Computed values

| crystal | symmetry | functional | V/N [Å³/atom] |
|---|---|---|---|
| ZrSnSi2O8 | Immm | SevenNet-0 (machine-learned potential) | 10.4 |
| Cu2AuSn | Fm-3m | r²SCAN | 15.7 |